Calculated properties

A slab model of the (100) surface of Nb2C (niobium carbide) (≈11 Å thick, Nb → W substitution at the outermost Nb sites) was studied in GGA-PBEsol, where its work function φ equals 4.20 eV.
a FeB-type TiSi(0 1 0) slab (d_slab = 10.9 Å) was studied in r²SCAN, where its work function φ equals 3.94 eV.
Within vdW-DF-cx, a (100) film of WO2 (about 10 Å thick, with S for the outermost O) is found to have a work function φ of 4.64 eV.
A two-dimensional crystal of Mn2SbPSe6 [R3] (thickness 1 layer) was studied in rVV10, where its work function φ equals 5.03 eV.
a PdSeS(0 0 1) slab [P21/c] (d_slab = 11.1 Å) was studied in GGA-PBE, where its work function φ equals 4.99 eV.
The (0 0 1) surface of Ta2NbGe6 (tantalum niobium germanide) [C222] (d_slab = 20.4 Å) was studied in GGA-PBEsol, where its work function φ equals 4.46 eV.
Within r2SCAN+D3(BJ)-ATM, a two-dimensional crystal of WVS4 (tungsten vanadium sulfide) [C2/m] (4-layer slab) is found to have a work function φ of 6.02 eV.
Within r²SCAN, a WC-type NbN(11-20) slab (d_slab = 5.9 Å) is found to have a work function φ of 4.07 eV. In experiments on NbN (phase not stated), the work function is 3.92 eV.
Within r2SCAN+rVV10, a two-dimensional crystal of rhombohedral ZnIn2S4 [R3m] (thickness 1 layer) (remark: doubtful) is found to have a work function φ of 4.03 eV.
Within GGA-PBEsol, a Sr(3 1 1) slab [Im-3m] (d_slab = 9.4 Å) is found to have a work function φ of 2.51 eV. Measurements on Sr (Fm-3m) find a work function of 2.7 eV (photoelectric).
Within GGA-PBE, the (100) surface of NiFe [P4/nmm] (6.2 Å film) is found to have a work function φ of 4.26 eV.
Within GGA-PBEsol, the (10-10) surface of Zr2TaC3 (zirconium tantalum carbide) [P-3m1] (d_slab = 8.4 Å) is found to have a work function φ of 3.61 eV.
an intermetallic CoRuAl2(1 1 0) slab [P4/mmm] (d_slab = 8.2 Å) was studied in PW91, where its work function φ equals 4.63 eV.
The (11-20) surface of CoCuSi4 (cobalt copper silicide) [R-3m] (d_slab = 3.8 Å) was studied in GGA-PBE, where its work function φ equals 4.39 eV.
Within GGA-PBE, the (1 0 0) surface of IrNiGe2 (iridium nickel germanide) [Pmn21] (d_slab = 3.6 Å) is found to have a work function φ of 4.65 eV.
A slab model of the (10-10) surface of intermetallic Sc2In (≈9 Å thick, Sc → Hf substitution at the outermost Sc sites) was studied in revPBE, where its work function φ equals 3.83 eV.